With r2SCAN, we obtain for Gd5O4(SeO3)2Cl3 (C2/m) a mean Bader atomic volume of gadolinium of 14.8 Å³, a mean Bader atomic volume of selenium of 14.9 Å³, a mean Bader atomic volume of chlorine of 31.0 Å³ and a mean Bader atomic volume of oxygen of 13.8 Å³.